Relaxed structures from a DFT study of a regular Ge-Ge bond near the interface of GeO2 on Ge(001) (model 2)

They can include metastable forms and reference structures, such as a clean host or a free molecule. Learned potentials proposed many of the starting structures, and made any amorphous part.

A periodic cell (Ge124H4O64), relaxed in r2SCAN:
192
Lattice="11.3532 0 0 0 11.3532 0 -0.3471 0.6245 28.2975" pbc="T T T"
O 11.131 2.531 0.069
Ge 4.568 4.359 0.128
O 6.218 8.188 0.104
Ge 7.652 1.697 0.192
O 0.685 8.448 0.162
O 4.005 9.814 0.323
O 9.883 10.205 0.88
O 9.565 4.526 1.017
Ge 5.235 8.991 1.328
Ge 2.91 5.766 1.393
Ge 11.091 9.05 1.537
Ge 5.874 2.861 1.554
Ge 8.417 5.74 1.632
Ge 8.731 11.376 1.634
Ge 2.271 0.782 1.744
Ge 0.402 2.469 1.74
Ge 1.39 4.452 2.822
Ge 4.143 7.315 2.837
Ge 9.829 7.338 2.838
Ge 6.933 10.174 2.809
Ge 4.212 1.666 2.956
Ge 1.315 10.254 2.999
Ge 9.95 1.534 3.121
Ge 6.994 4.41 3.075
Ge 11.276 5.88 4.23
Ge 5.596 0.197 4.342
Ge 2.739 8.72 4.298
Ge 8.343 8.704 4.261
Ge 8.479 3.016 4.416
Ge 2.822 3.139 4.358
Ge 5.564 5.933 4.352
Ge 11.29 0.154 4.567
Ge 1.311 7.291 5.719
Ge 7.01 1.607 5.789
Ge 1.415 1.663 5.798
Ge 4.173 4.524 5.817
Ge 9.914 4.469 5.755
Ge 7.021 7.302 5.771
Ge 4.184 10.113 5.751
Ge 9.767 10.072 5.792
Ge 2.795 0.205 7.185
Ge 8.412 0.179 7.212
Ge -0.034 3.057 7.202
Ge 5.6 3.061 7.186
Ge 2.726 5.911 7.203
Ge 8.459 5.868 7.16
Ge 5.598 8.712 7.192
Ge 11.225 8.67 7.172
Ge 4.192 1.628 8.615
Ge 9.87 1.612 8.593
Ge 7.034 4.465 8.597
Ge 4.178 7.298 8.616
Ge 9.853 7.253 8.629
Ge 1.317 10.135 8.55
Ge 7.005 10.13 8.637
Ge 1.347 4.467 8.651
Ge 5.608 0.228 10.033
Ge 8.45 3.039 9.999
Ge 5.599 5.858 10.035
Ge 2.736 8.735 9.973
Ge 8.417 8.67 10.024
Ge -0.065 11.544 10.023
Ge 2.772 3.033 10.055
Ge -0.083 5.858 10.069
Ge 7.024 1.663 11.444
Ge 1.371 7.306 11.423
Ge 9.861 10.081 11.409
Ge 4.151 10.15 11.382
Ge 1.349 1.612 11.479
Ge 4.203 4.436 11.495
Ge 9.839 4.423 11.469
Ge 6.991 7.28 11.482
Ge -0.058 8.678 12.847
Ge 5.504 8.726 12.82
Ge 8.407 11.503 12.757
Ge -0.086 3.025 12.901
Ge 8.412 5.832 12.892
Ge 2.79 5.911 12.86
Ge 2.817 11.548 12.866
Ge 5.629 3.043 12.96
Ge 9.811 1.495 14.195
Ge 1.416 10.074 14.229
Ge 6.929 10.165 14.171
Ge 1.363 4.515 14.263
Ge 9.922 7.204 14.261
Ge 4.246 1.544 14.364
Ge 7.027 4.473 14.44
Ge 4.152 7.336 14.355
Ge 8.271 8.579 15.393
Ge 0.025 11.536 15.538
Ge 8.418 2.867 15.642
Ge 2.83 3.106 15.582
Ge -0.076 5.83 15.8
Ge 5.882 6.295 15.795
Ge 2.696 8.689 15.818
Ge 5.652 11.443 15.856
O 7.14 7.471 16.191
H 3.686 3.982 16.507
O 8.809 9.508 16.786
Ge 1.268 1.797 16.855
Ge 10.147 3.956 16.93
Ge 7.087 1.574 17.224
Ge 10.396 10.116 17.235
Ge 1.053 7.466 17.279
Ge 4.063 10.098 17.282
O 5.244 6.19 17.461
O 0.078 2.911 17.603
O -0.052 8.729 17.862
O 5.931 2.691 18.071
Ge 2.644 0.519 18.431
O 9.166 4.25 18.366
O 4.587 8.91 18.529
O 10.01 11.233 18.529
O 1.663 6.664 18.75
Ge 5.282 7.323 18.811
Ge 8.381 0.431 18.967
O 7.327 10.354 19.043
O 3.473 1.828 19.323
O 1.552 10.964 19.484
Ge 5.103 2.376 19.579
O 6.77 7.677 19.682
Ge 9.686 4.387 20.017
O 4.359 6.372 19.968
O 10.644 5.849 20.128
Ge 1.04 5.924 20.216
H 8.598 1.161 20.278
O 5.998 1.098 20.385
O 1.655 4.273 20.426
Ge 7.25 9.221 20.354
O 10.533 2.986 20.649
O 5.149 3.668 20.728
O 8.144 4.396 20.802
O 8.797 8.974 21.091
Ge 0.952 11.251 21.098
Ge 4.913 5.308 21.233
O 10.597 11.05 21.335
Ge 0.76 3.095 21.4
O 1.47 1.519 21.514
O 1.37 6.857 21.659
O 6.307 9.931 21.673
Ge 5.626 11.527 21.811
O 3.917 11.202 21.933
O 1.567 9.915 22.032
O 6.287 5.875 22.158
O 3.827 8.226 22.189
Ge 9.682 9.911 22.284
Ge 7.735 4.942 22.399
O 3.629 5.325 22.414
Ge 2.811 6.842 22.64
Ge 3.187 9.793 22.627
O 0.559 3.698 23.021
O 9.114 5.838 22.983
O 10.375 8.582 23.173
O 5.979 1.025 23.275
O 8.744 10.966 23.332
O 7.473 3.572 23.43
Ge 9.318 7.349 23.839
O 7.691 8.004 23.985
O 0.607 11.139 24.207
Ge 6.641 2.303 24.25
H 1.36 10.537 24.331
O 2.557 7.04 24.36
O 3.07 9.831 24.401
Ge 0.968 3.319 24.67
O 2.623 2.745 24.762
Ge 8.461 11.245 25.038
O 7.866 1.531 25.227
O 5.415 3.02 25.273
O 10.228 7.071 25.282
O 5.094 8.165 25.336
Ge 3.35 8.312 25.283
Ge 6.807 8.522 25.407
O -0.083 2.176 25.475
O 0.766 4.85 25.454
O 7.171 10.22 25.65
Ge 0.131 11.808 25.74
Ge 3.843 2.804 26.007
O 9.875 11.167 26.079
Ge 10.802 5.714 26.187
O 9.4 4.711 26.523
O 7.511 7.54 26.671
O 2.493 8.312 26.795
O 3.888 1.326 26.961
O 1.32 11.371 26.955
O 3.449 4.149 27.06
H 6.629 1.801 27.238
O 5.338 6.111 27.644
O 0.168 6.439 27.597
Ge 1.345 7.688 28.007
Ge 2.709 11.817 27.968
Ge 9.184 3.882 28.059
Ge 6.614 7.229 28.143

A periodic cell (Ge124H4O64, charge +1, net moment 1 μB), relaxed in r2SCAN:
192
Lattice="11.3532 0 0 0 11.3532 0 -0.3471 0.6245 28.2975" pbc="T T T"
O 11.113 2.509 0.056
Ge 4.567 4.322 0.084
O 6.206 8.168 0.112
Ge 7.636 1.671 0.159
O 0.67 8.396 0.167
O 3.966 9.778 0.324
O 9.861 10.171 0.869
O 9.54 4.484 1.03
Ge 5.199 8.958 1.321
Ge 2.9 5.7 1.405
Ge 5.86 2.829 1.531
Ge 11.069 9.017 1.527
Ge 8.398 5.714 1.62
Ge 8.705 11.344 1.608
Ge 2.247 0.754 1.73
Ge 0.379 2.438 1.725
Ge 1.37 4.409 2.826
Ge 4.116 7.278 2.829
Ge 9.806 7.311 2.829
Ge 6.905 10.148 2.793
Ge 4.191 1.642 2.936
Ge 1.29 10.229 2.986
Ge 9.921 1.503 3.1
Ge 6.967 4.386 3.057
Ge 11.258 5.856 4.224
Ge 5.577 0.177 4.329
Ge 5.543 5.907 4.346
Ge 2.715 8.695 4.289
Ge 8.323 8.682 4.251
Ge 8.459 2.992 4.401
Ge 2.802 3.102 4.359
Ge 11.265 0.129 4.555
Ge 9.886 4.452 5.74
Ge 1.286 7.274 5.71
Ge 4.158 10.097 5.734
Ge 1.385 1.638 5.786
Ge 6.986 1.592 5.774
Ge 4.146 4.504 5.805
Ge 6.997 7.285 5.758
Ge 9.742 10.056 5.78
Ge 2.769 0.183 7.184
Ge 8.39 0.166 7.209
Ge -0.058 3.04 7.196
Ge 5.577 3.044 7.184
Ge 2.703 5.894 7.202
Ge 8.437 5.854 7.158
Ge 5.576 8.698 7.185
Ge 11.207 8.658 7.175
Ge 4.158 1.621 8.604
Ge 9.846 1.602 8.583
Ge 1.318 4.454 8.64
Ge 7.005 4.457 8.588
Ge 9.825 7.247 8.621
Ge 4.152 7.29 8.605
Ge 1.292 10.128 8.551
Ge 6.976 10.122 8.625
Ge 8.426 3.032 10.002
Ge 5.574 5.853 10.04
Ge 2.72 8.725 9.984
Ge 8.394 8.67 10.03
Ge -0.089 11.542 10.033
Ge 5.577 11.572 10.035
Ge 2.744 3.027 10.063
Ge -0.109 5.849 10.07
Ge 6.988 1.663 11.431
Ge 1.342 7.299 11.414
Ge 9.833 10.087 11.412
Ge 4.125 10.152 11.39
Ge 1.321 1.611 11.486
Ge 4.17 4.439 11.494
Ge 9.815 4.416 11.464
Ge 6.966 7.281 11.477
Ge -0.08 8.676 12.847
Ge 5.493 8.729 12.845
Ge 8.375 11.516 12.766
Ge -0.111 3.031 12.921
Ge 8.387 5.832 12.899
Ge 2.755 5.912 12.877
Ge 2.789 11.545 12.888
Ge 5.6 3.043 12.96
Ge 9.764 1.521 14.204
Ge 1.381 10.068 14.237
Ge 6.912 10.184 14.19
Ge 1.322 4.531 14.286
Ge 9.907 7.2 14.253
Ge 4.224 1.551 14.366
Ge 6.989 4.481 14.433
Ge 4.109 7.354 14.357
Ge 8.266 8.581 15.407
Ge -0.046 11.514 15.526
Ge 2.794 3.103 15.585
Ge 8.385 2.906 15.664
Ge -0.11 5.859 15.841
Ge 5.84 6.306 15.798
Ge 2.674 8.707 15.844
Ge 5.633 11.458 15.872
O 7.118 7.466 16.153
H 3.635 3.967 16.534
Ge 1.203 1.782 16.805
O 8.833 9.406 16.846
Ge 10.098 3.994 16.98
Ge 7.056 1.608 17.227
Ge 1.052 7.48 17.329
Ge 4.044 10.129 17.302
Ge 10.384 10.111 17.274
O 0.052 2.928 17.547
O 5.22 6.226 17.465
O 0.003 8.782 17.93
O 5.906 2.732 18.048
Ge 2.596 0.566 18.39
O 9.201 4.245 18.482
O 4.551 8.933 18.541
O 9.991 11.273 18.528
O 1.68 6.638 18.762
Ge 5.284 7.362 18.819
Ge 8.357 0.46 18.954
O 7.333 10.37 18.984
O 3.337 2.026 19.119
Ge 4.995 2.395 19.509
O 1.591 11.019 19.517
O 6.797 7.729 19.632
O 4.394 6.396 19.99
Ge 9.862 4.235 20.097
O 5.618 0.896 20.167
H 8.503 1.166 20.296
O 10.778 5.724 20.261
Ge 1.172 5.904 20.281
Ge 7.287 9.262 20.319
O 10.856 2.837 20.462
O 1.882 4.298 20.534
O 5.175 3.638 20.697
O 8.86 9.065 21.023
O 8.45 3.997 21.079
Ge 5.033 5.298 21.192
Ge 1.095 11.273 21.172
Ge 0.964 3.058 21.404
O 10.74 11.067 21.385
O 1.712 1.505 21.611
O 6.338 9.989 21.623
O 1.572 6.9 21.659
Ge 5.709 11.606 21.789
O 6.536 5.86 21.869
O 1.816 9.96 22.042
Ge 9.745 9.942 22.263
Ge 7.885 4.918 22.44
O 3.999 8.297 22.358
O 3.871 5.383 22.49
O 4.189 11.333 22.59
O 6.504 1.492 22.702
Ge 2.988 6.871 22.683
O 9.24 5.905 22.913
Ge 3.34 9.846 22.851
O 0.523 3.644 22.988
O 10.416 8.608 23.16
O 8.769 10.965 23.3
O 7.434 3.924 23.79
Ge 9.368 7.376 23.832
O 7.717 7.976 23.981
Ge 6.718 2.392 24.177
O 0.592 11.085 24.203
O 2.625 6.968 24.394
H 1.288 10.423 24.363
Ge 0.916 3.29 24.649
O 2.995 9.76 24.587
O 2.56 2.695 24.75
Ge 8.457 11.237 24.998
O 5.337 2.812 25.149
O 7.852 1.519 25.174
O 10.242 7.093 25.3
O -0.136 2.137 25.441
O 0.718 4.823 25.428
O 5.119 8.129 25.365
Ge 3.368 8.22 25.376
Ge 6.827 8.504 25.395
O 7.137 10.223 25.57
Ge 0.102 11.776 25.724
Ge 3.807 2.736 25.961
O 9.844 11.139 26.069
Ge 10.776 5.702 26.179
O 9.367 4.711 26.521
O 7.539 7.564 26.688
O 2.548 8.16 26.902
O 3.845 1.291 26.963
O 3.488 4.121 26.993
O 1.264 11.343 26.967
H 6.612 1.789 27.199
O 5.34 6.091 27.631
O 0.143 6.372 27.617
Ge 9.167 3.864 28.045
Ge 2.669 11.777 27.957
Ge 6.608 7.217 28.129
Ge 1.314 7.611 28.054

A periodic cell (Ge124H4O64, charge +2), relaxed in r2SCAN:
192
Lattice="11.3532 0 0 0 11.3532 0 -0.3471 0.6245 28.2975" pbc="T T T"
O 11.122 2.487 0.045
Ge 7.644 1.659 0.143
Ge 4.572 4.309 0.073
O 6.227 8.149 0.119
O 0.687 8.389 0.166
O 3.979 9.767 0.316
O 9.87 10.159 0.864
O 9.548 4.45 1.036
Ge 5.207 8.943 1.309
Ge 2.906 5.69 1.391
Ge 5.872 2.816 1.52
Ge 11.078 9.004 1.516
Ge 8.409 5.693 1.599
Ge 8.712 11.331 1.597
Ge 2.262 0.737 1.709
Ge 0.393 2.419 1.71
Ge 1.379 4.395 2.809
Ge 4.12 7.264 2.816
Ge 9.814 7.295 2.812
Ge 6.913 10.134 2.781
Ge 4.201 1.629 2.919
Ge 6.976 4.375 3.044
Ge 1.301 10.218 2.971
Ge 9.931 1.49 3.086
Ge 11.269 5.842 4.212
Ge 8.336 8.668 4.241
Ge 5.589 0.163 4.319
Ge 2.812 3.086 4.348
Ge 5.551 5.894 4.337
Ge 2.723 8.683 4.281
Ge 8.473 2.977 4.389
Ge 11.28 0.113 4.547
Ge 9.892 4.446 5.726
Ge 1.291 7.265 5.697
Ge 7.001 7.277 5.745
Ge 4.162 10.089 5.72
Ge 1.389 1.631 5.774
Ge 6.992 1.583 5.76
Ge 4.149 4.495 5.791
Ge 9.749 10.049 5.766
Ge 2.777 0.17 7.184
Ge -0.052 3.03 7.192
Ge 5.585 3.032 7.18
Ge 8.445 5.845 7.153
Ge 2.708 5.884 7.199
Ge 11.219 8.649 7.174
Ge 5.585 8.69 7.181
Ge 8.4 11.51 7.206
Ge 1.293 10.126 8.546
Ge 4.157 1.618 8.596
Ge 9.851 1.598 8.574
Ge 1.319 4.449 8.631
Ge 7.006 4.452 8.577
Ge 9.827 7.245 8.611
Ge 4.154 7.286 8.594
Ge 6.978 10.12 8.616
Ge 8.43 3.026 10.005
Ge 5.578 5.847 10.04
Ge 2.728 8.718 9.992
Ge 8.4 8.665 10.032
Ge -0.084 11.538 10.04
Ge 5.583 11.566 10.04
Ge 2.748 3.02 10.069
Ge -0.105 5.843 10.072
Ge 6.987 1.664 11.429
Ge 1.34 7.297 11.411
Ge 9.832 10.087 11.41
Ge 4.121 10.158 11.39
Ge 1.321 1.611 11.487
Ge 4.169 4.44 11.491
Ge 9.818 4.414 11.46
Ge 6.965 7.28 11.472
Ge 8.377 11.513 12.777
Ge -0.11 3.031 12.932
Ge 8.387 5.829 12.909
Ge 2.754 5.907 12.888
Ge -0.076 8.676 12.852
Ge 5.496 8.726 12.856
Ge 2.792 11.545 12.906
Ge 5.601 3.042 12.967
Ge 9.761 1.527 14.211
Ge 9.912 7.198 14.249
Ge 1.378 10.068 14.245
Ge 6.904 10.191 14.195
Ge 1.316 4.534 14.296
Ge 4.229 1.555 14.378
Ge 6.988 4.479 14.435
Ge 4.099 7.361 14.358
Ge 8.27 8.583 15.412
Ge -0.046 11.516 15.538
Ge 2.794 3.106 15.601
Ge 8.38 2.904 15.677
Ge 5.835 6.309 15.809
Ge -0.114 5.864 15.856
Ge 2.671 8.708 15.86
Ge 5.638 11.46 15.893
O 7.128 7.455 16.141
H 3.634 3.979 16.542
Ge 1.201 1.784 16.82
O 8.833 9.406 16.85
Ge 10.092 3.997 16.99
Ge 7.056 1.615 17.254
Ge 1.049 7.483 17.347
Ge 4.042 10.13 17.316
Ge 10.381 10.115 17.287
O 0.052 2.935 17.548
O 5.209 6.244 17.468
O -0.001 8.787 17.939
O 5.896 2.739 18.051
Ge 2.596 0.569 18.408
O 9.191 4.246 18.484
O 9.99 11.29 18.526
O 4.545 8.938 18.554
O 1.68 6.638 18.769
Ge 5.278 7.366 18.837
Ge 8.357 0.462 18.979
O 7.342 10.368 18.991
O 3.337 2.033 19.122
Ge 4.994 2.401 19.52
O 1.595 11.011 19.524
O 6.796 7.731 19.635
O 4.389 6.393 19.997
Ge 9.852 4.242 20.103
O 5.622 0.899 20.166
O 10.77 5.731 20.25
H 8.508 1.168 20.319
Ge 1.164 5.904 20.291
Ge 7.288 9.261 20.33
O 10.844 2.842 20.462
O 1.871 4.297 20.537
O 5.176 3.642 20.707
O 8.861 9.062 21.029
O 8.434 4.008 21.074
Ge 5.029 5.3 21.207
Ge 1.093 11.271 21.18
Ge 0.953 3.057 21.406
O 10.737 11.065 21.379
O 1.708 1.506 21.602
O 6.335 9.991 21.626
O 1.562 6.903 21.665
Ge 5.708 11.609 21.791
O 6.528 5.866 21.887
O 1.812 9.958 22.051
Ge 9.747 9.942 22.268
Ge 7.882 4.923 22.446
O 3.995 8.296 22.359
O 3.857 5.382 22.495
O 4.182 11.337 22.58
O 6.504 1.494 22.703
Ge 2.979 6.874 22.687
O 9.244 5.906 22.907
Ge 3.341 9.847 22.852
O 0.509 3.635 22.991
O 10.425 8.611 23.162
O 8.771 10.966 23.301
O 7.445 3.922 23.794
Ge 9.375 7.376 23.827
O 7.724 7.979 23.971
Ge 6.724 2.393 24.178
O 0.587 11.091 24.194
H 1.272 10.418 24.346
O 2.619 6.973 24.399
Ge 0.919 3.285 24.648
O 3.005 9.765 24.59
O 2.565 2.692 24.737
Ge 8.459 11.234 25
O 7.853 1.516 25.179
O 5.346 2.819 25.154
O 10.246 7.091 25.298
O 0.727 4.819 25.428
O 5.125 8.12 25.372
Ge 3.376 8.222 25.372
Ge 6.832 8.502 25.385
O -0.126 2.136 25.455
O 7.141 10.219 25.574
Ge 0.103 11.771 25.721
Ge 3.811 2.727 25.948
O 9.846 11.137 26.072
Ge 10.782 5.698 26.17
O 9.373 4.708 26.518
O 7.548 7.554 26.673
O 3.853 1.277 26.946
O 2.565 8.156 26.906
O 3.483 4.1 26.998
O 1.267 11.324 26.961
H 6.613 1.761 27.194
O 5.348 6.073 27.621
O 0.143 6.368 27.614
Ge 2.679 11.759 27.934
Ge 9.179 3.847 28.031
Ge 1.321 7.601 28.038
Ge 6.62 7.198 28.108

A periodic cell (Ge124H4O64), relaxed in r2SCAN:
192
Lattice="11.3532 0 0 0 11.3532 0 -0.3471 0.6245 28.2975" pbc="T T T"
O 11.119 2.569 0.08
Ge 4.562 4.317 0.066
O 6.184 8.207 0.09
Ge 7.65 1.709 0.171
O 0.583 8.315 0.157
O 3.93 9.783 0.387
O 9.877 10.21 0.865
O 9.553 4.583 0.992
Ge 5.205 8.976 1.341
Ge 2.906 5.704 1.423
Ge 5.865 2.861 1.534
Ge 11.065 9.035 1.53
Ge 8.389 5.766 1.635
Ge 8.714 11.377 1.613
Ge 2.233 0.8 1.746
Ge 0.373 2.489 1.754
Ge 4.125 7.301 2.843
Ge 6.909 10.189 2.801
Ge 4.187 1.688 2.939
Ge 1.366 4.453 2.859
Ge 9.795 7.362 2.853
Ge 1.294 10.263 2.991
Ge 9.916 1.546 3.114
Ge 6.973 4.422 3.064
Ge 11.259 5.92 4.24
Ge 5.581 0.236 4.326
Ge 2.734 8.749 4.293
Ge 8.324 8.742 4.271
Ge 8.464 3.047 4.416
Ge 2.811 3.155 4.372
Ge 5.562 5.951 4.358
Ge 11.27 0.176 4.559
Ge 1.291 7.35 5.717
Ge 4.18 10.162 5.748
Ge 6.984 1.65 5.785
Ge 1.392 1.695 5.798
Ge 9.892 4.516 5.759
Ge 4.159 4.561 5.817
Ge 7.01 7.34 5.778
Ge 9.748 10.115 5.798
Ge 8.398 0.237 7.204
Ge 2.779 0.251 7.186
Ge -0.037 3.123 7.198
Ge 5.586 3.109 7.194
Ge 8.456 5.929 7.179
Ge 2.73 5.991 7.181
Ge 11.212 8.729 7.186
Ge 5.612 8.781 7.193
Ge 4.168 1.684 8.62
Ge 9.85 1.683 8.569
Ge 7.01 4.535 8.598
Ge 1.348 4.574 8.623
Ge 4.167 7.396 8.598
Ge 1.302 10.2 8.567
Ge 9.847 7.325 8.661
Ge 7.028 10.189 8.66
Ge -0.087 0.284 10.011
Ge 5.59 0.27 10.027
Ge 8.444 3.114 9.978
Ge 2.765 3.159 10.023
Ge 5.59 5.978 10.012
Ge 2.736 8.815 9.99
Ge -0.05 5.96 10.087
Ge 8.456 8.762 10.096
Ge 7.005 1.727 11.391
Ge 1.301 1.767 11.408
Ge 9.851 4.509 11.424
Ge 4.138 10.221 11.424
Ge 4.175 4.594 11.462
Ge 1.396 7.42 11.488
Ge 6.968 7.371 11.505
Ge 9.934 10.187 11.499
Ge 2.818 0.436 12.752
Ge 5.657 3.216 12.822
Ge 8.487 5.948 12.839
Ge 8.353 11.578 12.752
Ge -0.133 3.118 12.901
Ge 2.759 5.991 12.942
Ge 5.447 8.756 12.91
Ge 0.128 8.876 13.001
Ge 9.719 1.602 14.177
Ge 4.225 1.832 14.197
Ge 9.944 7.38 14.227
Ge 6.871 10.256 14.184
Ge 7.128 4.504 14.301
Ge 1.262 4.614 14.312
Ge 1.621 10.485 14.383
Ge 4.176 7.297 14.524
Ge 8.228 8.644 15.384
Ge -0.111 11.663 15.521
Ge 2.733 3.183 15.589
Ge 5.434 11.613 15.646
Ge 8.323 2.905 15.667
Ge 6.021 6.159 15.714
Ge -0.193 5.973 15.832
O 7.148 7.459 16.128
Ge 3.308 10.576 16.377
H 3.567 4.04 16.553
Ge 3.283 8.231 16.697
Ge 1.018 1.994 16.843
O 8.873 9.383 16.838
Ge 9.928 4.159 16.987
Ge 6.936 1.531 17.177
Ge 10.416 10.116 17.222
O 5.696 5.673 17.403
Ge 1.056 7.395 17.468
O -0.006 3.251 17.56
O 0.076 8.822 17.887
O 4.428 8.112 18.065
Ge 2.367 0.643 18.248
O 5.954 2.652 18.185
O 9.067 4.3 18.533
O 9.938 11.23 18.502
Ge 5.405 6.827 18.704
O 7.254 10.174 18.903
Ge 8.247 11.642 18.855
O 3.34 1.923 19.013
O 1.514 6.537 18.957
O 1.68 10.849 19.399
Ge 4.968 2.192 19.552
O 6.73 7.525 19.614
O 4.461 5.893 19.852
Ge 9.786 4.075 20.107
O 5.522 0.647 20.154
H 8.329 1.008 20.2
Ge 7.222 9.076 20.243
O 10.799 2.66 20.354
Ge 1.065 5.73 20.438
O 10.679 5.543 20.46
O 1.803 4.129 20.62
O 5.107 3.292 20.89
O 8.813 8.919 20.927
Ge 1.097 11.079 21.038
O 8.439 3.762 21.159
Ge 5.019 4.996 21.232
O 10.743 10.876 21.27
Ge 0.861 2.839 21.377
O 1.687 1.318 21.477
O 6.297 9.775 21.579
O 6.516 5.656 21.837
O 1.506 6.665 21.847
Ge 5.67 11.392 21.779
O 1.791 9.768 21.931
Ge 9.716 9.785 22.158
O 3.953 8.079 22.338
Ge 7.861 4.746 22.469
O 3.866 5.18 22.525
O 4.158 11.118 22.59
O 6.493 1.246 22.712
Ge 2.986 6.655 22.772
Ge 3.286 9.637 22.79
O 0.334 3.286 22.977
O 9.192 5.735 22.993
O 10.382 8.447 23.053
O 8.8 10.831 23.227
O 7.326 3.774 23.797
Ge 9.338 7.263 23.813
O 7.69 7.866 23.958
Ge 6.679 2.208 24.154
O 0.671 11.079 24.203
H 1.366 10.411 24.363
O 2.707 6.765 24.497
O 2.895 9.576 24.513
Ge 0.85 3.165 24.637
O 2.531 2.679 24.718
Ge 8.487 11.124 24.925
O 7.892 1.405 25.119
O 5.293 2.597 25.122
O 0.631 4.771 25.242
O 10.227 7.069 25.289
O 5.107 8.118 25.334
Ge 3.36 8.119 25.401
Ge 6.821 8.434 25.372
O 7.142 10.149 25.496
O -0.116 2.052 25.578
Ge 0.117 11.673 25.743
Ge 3.77 2.682 25.944
O 9.864 10.989 26.002
Ge 10.786 5.659 26.13
O 9.374 4.686 26.503
O 7.522 7.535 26.695
O 3.534 4.107 26.944
O 2.548 8.162 26.926
O 3.769 1.255 26.965
O 1.243 11.222 27.012
H 6.646 1.862 27.183
O 0.251 6.278 27.533
O 5.303 6.132 27.633
Ge 2.621 11.756 27.996
Ge 9.171 3.909 28.065
Ge 6.581 7.245 28.146
Ge 1.306 7.582 28.065
